Calculated properties

triclinic Li4P2O7 (P-1) by r2SCAN => shear modulus 32 GPa, Young's modulus 82 GPa
orthorhombic intermetallic Zr5Rh (Cmcm) by r2SCAN => shear modulus 38 GPa, Young's modulus 102 GPa